First-principles data

Compound  System  Functional  Shortest Y-Mo distance from the solute [Å]  Bader charge of the Y solute [e]  Voronoi volume of the Y solute [Å³]
Y at the Σ19 (116)[1-10] STGB in bcc Mo  solute at its minimum-energy site, area per solute 0.61 nm²  r2SCAN meta-GGA  2.76  1.55  21.2